DFT results

According to DFT (r2SCAN), PbPd2TiO5 (Cmmm) has a mass per unit volume of 7.80 g/cm³ and a cohesive energy of the solid of 4.95 eV per atom.
At the r²SCANh level, Na3PbSe (R-3m) shows a mass per unit volume of 4.17 g/cm³ and a formation energy with respect to competing phases of 47 meV atom⁻¹.
According to r²SCAN+rVV10, YAlSnO5 (Pbam) has a mass per unit volume of 5.66 g/cm³ and a cohesive energy of the solid of 6.20 eV per atom.
At the DFT (r2SCAN) level, LiTiV$_{2}$S$_{4}$ (P-3m1) shows a mass per unit volume of 3.75 g/cm³, a cohesive energy of the solid of 4.85 eV per atom and a density of states at the Fermi level of 0.301 per eV per atom.